| compound | symmetry | system | theory | remark | result |
|---|---|---|---|---|---|
| Ga3InSb3As | P3m1 | - | PBEsol | without LO-TO splitting | highest-frequency Γ mode without LO–TO splitting 239 cm^-1 |
| K3RbN4F2 | Cm | - | r2SCAN | - | shortest Rb–neighbor distance in the first coordination shell 2.780 Å; maximum first-shell Rb–neighbour separation r_max 3.136 Å |
| Sn2ZrS3Se3 | P3m1 | +0.75% uniaxial strain along [11-20] | LDA | - | average volume per atom 23.0 Å³ per atom |
| Ca5TeSe4 | Immm | at 1.5 GPa | TPSSh | - | computed minimum direct band gap 2.537 eV |
| Li2Te | P63/mmc | - | LDA | - | computed band gap E_g 1.84 eV |
| Al4CuAg | P4/mcc | on the lattice of IrCuAl4 | HSE06 | - | computed band gap E_g 0.00 eV |
| IrPt2Si3 | P4/mmm | - | PBEsol | - | average volume per atom 13.9 Å³ per atom |
| PdTi4 | I4/mmm | - | r2SCAN+SOC | - | density of states N(E) averaged over approximately E_F ± 0.2 eV 1.276 states/eV per atom |
| LaN | Fddd | on the lattice of LaO | PBEsol | - | density of states N(E) averaged over approximately E_F ± 0.4 eV 0.371 states/eV per atom |
| Zn3ScAlS6 | R3m | - | rVV10 | - | stiffness matrix element C33 103.2 GPa; stiffness matrix element C44 21.80 GPa; Poisson's ratio ν_H in the Hill approximation 0.357; longitudinal sound speed in the polycrystalline material 5.300 km s⁻¹; transverse sound velocity v_t of the polycrystalline aggregate 2.502 km s⁻¹; Debye temperature derived from elastic moduli 304.8 K |
| SnV3N | Pm-3m | - | PET-MAD-S 1.6 (machine-learned potential) | - | average volume per atom 12.9 Å³ per atom |
| Al2InSbAs2 | Cm | - | r2SCAN | - | E_form -0.43 eV/atom |